According to rev-vdW-DF2, PtGe2 (space group Fm-3m) has a near-Fermi-level density of states (DOS, window half-width ≈ 0.2 eV) of 0.463 states/eV per atom, a mean Fermi speed of 7.442 10⁵ m/s, a G_Hill of 12.93 GPa, an E_Hill of 37.33 GPa, an elastic modulus C11 of 139.4 GPa and an elastic modulus C12 of 96.69 GPa.
According to PBEsol+D3(BJ), CuAgBa2As2 (space group P-6m2) has a V/N of 24.4 Å³/atom.
At the revTPSS level, Sc2Se3 (space group R-3c) shows a V/N of 24.2 Å³/atom.
At the DFT-HSE06 level, ZrHf2C3 (space group I4/mmm) shows a theoretical band gap of 0.00 eV.
In experiments on Si0.5Ge0.5 (alloy, amorphous), the optical gap is 1.45 eV (film, hydrogenated a-Si,Ge:H, about 50 at.% Ge, glow discharge, Tauc plot). According to PBE0-1/3, SiGe (space group P-6m2) ((0001) biaxial strain, ε∥ = +1%, ε⊥ = 0) has a theoretical band gap of 2.05 eV.
At the DFT-PBEsol level, SrCu2O3 (space group Pmmn) (-0.5% uniaxial strain along [001]) shows a lattice parameter a of 3.912 angstrom, a b-axis lattice constant of 11.43 angstrom, a cell parameter along the c axis of 3.476 angstrom, a crystallographic density Dx of 5.613 g cm⁻³, a mean nearest-neighbour distance of 2.005 angstrom and a shortest Sr–neighbor distance in the first coordination shell of 2.608 angstrom.
At the DFT (LDA) level, NbW2Ta3 (space group Cmm2) shows a near-Fermi-level density of states (DOS, window half-width ≈ 0.2 eV) of 0.873 states/eV per atom.
According to WC, Cd2Hg2SeS3 (space group C2) (remark: doubtful: it includes the strain energy of another functional's geometry) has an energy relative to the composition-weighted average of CdHgSe2 and CdHgS2 in their I-42d forms of 2.813 meV per atom.
According to SevenNet-0 (machine-learned potential), Hf2Sn (space group Cmmm) has a lowest Γ-point phonon frequency excluding acoustic modes (imaginary reported as negative) of 55.40 cm⁻¹.
According to DFT-r2SCAN, NbTa2VC2 (space group Pm) has a near-Fermi-level density of states (DOS, window half-width ≈ 0.2 eV) of 0.315 states/eV per atom, a free-carrier plasma energy averaged over all directions of 3.111 eV and a direction-averaged ρλ of 23.14 10⁻¹⁶ Ω m².
At the PET-MAD-S 1.6 (machine-learned potential) level, Hg5S2Se2Te (space group Imm2) (remark: without LO-TO splitting) shows a highest Γ-point phonon frequency of 223 cm⁻¹.
According to PET-MAD-S 1.6 (machine-learned potential), GaIn4PSb4 (space group R3m) has a bulk modulus of 47 GPa.
According to PET-OMAD-S (machine-learned potential), GaMg2Zr (space group I4/mmm) (fixed ZrIn2Ga cell) (remark: without LO-TO splitting) has a highest Γ-point phonon frequency of 292 cm⁻¹.
According to DFT-PBEsol, Sn5S2Te3 (space group Cm) has a shortest S–neighbor distance in the first coordination shell of 2.851 angstrom and a largest S–ligand distance in the first coordination shell of 2.956 angstrom.
According to MACE-MPA-0 (machine-learned potential), Cu2STe (space group P-4m2) has an elastic modulus C44 of 24.77 GPa, a νH of 0.384, a polycrystalline longitudinal elastic wave velocity vl of 3.816 km/s, an isotropic aggregate VS of 1.654 km/s and a Debye temperature ΘD from the average sound velocity of 200.5 K.
According to DFT-PBEsol, Nb3ZrTi2N6 (space group P4/mmm) has a near-Fermi-level density of states (DOS, window half-width ≈ 0.4 eV) of 0.450 states/eV per atom.
According to DFT-HSE06, In3PdCu2Y3 (space group P-62m) has a Debye temperature ΘD from the average sound velocity of 278.8 K.
At the vdW-DF2 level, ZnK4Sb2 (space group R-3m) (remark: doubtful) shows a reciprocal of the direction-averaged inverse hole effective mass of 1.562 m0.
According to DFT-r2SCAN, TaTiN (space group P4/mmm) has a ΔHf of -1.22 eV atom⁻¹.
At the DFT-PBEsol level, In4P3Te (space group Pm-3m) shows a bulk modulus of 74 GPa.
At the SG4 level, YKPo2 (space group P6_3/mmc) shows a reciprocal of the direction-averaged inverse hole effective mass of 0.294 m0.
According to r2SCAN+SOC, SnPd6Nb (space group P4/mmm) has a near-Fermi-level density of states (DOS, window half-width ≈ 0.2 eV) of 0.529 states/eV per atom.
According to DFT-HSE06, AlBNP (space group Pmm2) has a near-Fermi-level density of states (DOS, window half-width ≈ 0.2 eV) of 0.138 states/eV per atom.
At the DFT-HSE06 level, GeSiO4 (space group Pmmm) shows a theoretical smallest direct gap of 5.220 eV.